First-principles data

crystal	symmetry	system	method	V off-centering distance d_off [Å]
α-Al2O3	R-3c	V on Al's site, charge -1, 3 unpaired electrons	r2SCAN	0.00